{"compound": "clean amorphous HfO₂ surface", "system": "top Hf atom (originally bonded to 5 O) carrying 4 acac (the surface has 4 H on its O atoms), 1.19 nm² cell", "method": "r2SCAN+rVV10", "remark": "a state may be metastable; crowded by its periodic images; one patch of a glass that a learned potential made", "Bader partial charge on the hafnium atom [e]": 2.80, "Q_Bader(ligands, total) [e]": -2.87, "outward displacement Δz of the hafnium atom [Å]": 3.87, "minimum Hf-surface bond length [Å]": 2.04, "number of surface atoms still bonded to the Hf atom": 1}
{"compound": "Hf adatom on free-standing monolayer 2H-MoSe₂", "method": "HSE06 hybrid DFT", "remark": "the same atoms are lower as another defect; such sites, shapes and spins missed their lab check", "net atomic charge of Hf from Bader analysis, charge state +1 [e]": 1.09, "total magnetic moment (spin only) in charge state 0 [Bohr magnetons]": 2, "shortest Hf–Se interatomic distance at charge 0 [Å]": 2.40, "Hf atom height h relative to the outer atomic plane of the sheet at charge 0 [Å]": 0.98, "net atomic charge of Hf from Bader analysis, charge state 0 [e]": 1.47, "total magnetic moment (spin only) in charge state -1 [Bohr magnetons]": 1}
{"compound": "amorphous HfF4", "system": "top Hf atom (originally bonded to 6 F), 1.39 nm² cell", "method": "r2SCAN+rVV10", "remark": "one site of one small amorphous model", "Bader partial charge on the hafnium atom [e]": 2.89, "minimum Hf-surface bond length [Å]": 2.06}
{"compound": "clean m-HfO₂(1̄11)", "system": "top Hf atom (originally bonded to 6 O) carrying 4 OCH3 (the surface has 4 H on its O atoms), 1.31 nm² cell", "method": "r2SCAN+rVV10", "remark": "a state may be metastable", "Bader partial charge on the hafnium atom [e]": 2.75, "Q_Bader(ligands, total) [e]": -2.77, "outward displacement Δz of the hafnium atom [Å]": 0.34, "minimum Hf-surface bond length [Å]": 2.11, "number of surface atoms still bonded to the Hf atom": 4}